1. trigonal NbSn2S2Se4 (P3m1): r²SCAN+D3(BJ) heat of formation -0.44 eV per atom
2. rhombohedral WRuNiSi3 (R3m): HSE06 (remark: doubtful: it includes the strain energy of another functional's geometry) heat of formation -0.19 eV per atom
3. InAlS2 (Pnma): LDA (remark: doubtful: it includes the strain energy of another functional's geometry) heat of formation -0.84 eV per atom
4. Ru7IrNi2 (P3m1): TM (remark: doubtful: it includes the strain energy of another functional's geometry) heat of formation 0.06 eV per atom
5. monoclinic ZnHgAs2P2 (C2), C2 atomic arrangement with 83% mixed pairs: HSE06 (remark: doubtful: it includes the strain energy of another functional's geometry) heat of formation -0.04 eV per atom
6. rhombohedral Nb2CSe2 (R-3m): r²SCAN+D3(BJ) heat of formation -0.93 eV per atom
7. orthorhombic ordered CdSe0.5Te0.5 (Pmmn): GGA-PBEsol heat of formation -0.35 eV per atom
8. Ba2CaNbS6 (C2/m): SevenNet-0 (machine-learned potential) heat of formation -1.54 eV per atom
9. orthorhombic Fe5PtPd4 (Cmmm): MACE-MPA-0 (machine-learned potential) heat of formation -0.09 eV per atom
10. BaBi2In2O7 (R32): LAK (remark: doubtful: it includes the strain energy of another functional's geometry) heat of formation -1.78 eV per atom
11. orthorhombic Rh5CoAl6 (Cmmm): r²SCAN heat of formation -1.05 eV per atom
12. triclinic C46H44N6S2 (P-1): rVV10 heat of formation -0.05 eV per atom
13. orthorhombic Ba4Sr6NiPd (Pmmm): GGA-PBEsol heat of formation -0.08 eV per atom
14. hexagonal iron germanium telluride (P63/mmc): rVV10 heat of formation -0.05 eV per atom
15. orthorhombic LaZrAgN (Cmcm): PET-MAD-S 1.6 (machine-learned potential) heat of formation -1.06 eV per atom
16. rhombohedral Mn3Sn2Se2 (R-3m): GAM (remark: doubtful: it includes the strain energy of another functional's geometry) heat of formation 0.09 eV per atom
17. cubic YGaF6 (Fm-3m): RPA@r²SCAN heat of formation -3.57 eV per atom
18. LaZrNO2 (I212121): r²SCAN heat of formation -3.12 eV per atom
19. Ca2CoNi3 (C2/m): GGA-PBEsol heat of formation -0.08 eV per atom
20. tetragonal Ag5In2Sn (I4/mmm): r²SCAN heat of formation 0.05 eV per atom
21. cubic Be2Ge (Fm-3m): GGA-PBEsol heat of formation 0.21 eV per atom
22. MgPd5In2 (I4/mmm): r²SCAN heat of formation -0.56 eV per atom
23. L12 CrPd3: PET-OMat-S (machine-learned potential) heat of formation -0.09 eV per atom
24. MgInSnAs (P4mm): RPA@r²SCAN (remark: doubtful: it includes the strain energy of another functional's geometry) heat of formation -0.09 eV per atom
25. trigonal Li2SrSe2 (P-3m1): GGA-PBEsol heat of formation -1.58 eV per atom
26. orthorhombic BaSrPt2Ge6 (Amm2): r²SCAN heat of formation -0.67 eV per atom
27. Li4CuBr5 (R3m): r²SCAN heat of formation -1.57 eV per atom
28. tetragonal CaCoNiSi2 (I-4m2): PET-OMat-S (machine-learned potential) heat of formation -0.62 eV per atom
29. monoclinic MoWCoAl6 (P2): GGA-PBEsol heat of formation -0.17 eV per atom
30. trigonal Zr3VIn2C2 (P3m1): RPA@r²SCAN heat of formation -0.67 eV per atom
31. rhombohedral YFe2NiGa4 (R-3m): LDA (remark: doubtful: it includes the strain energy of another functional's geometry) heat of formation -0.26 eV per atom
32. trigonal CoPt2Cu2 (P-3m1): GGA-PBEsol heat of formation -0.04 eV per atom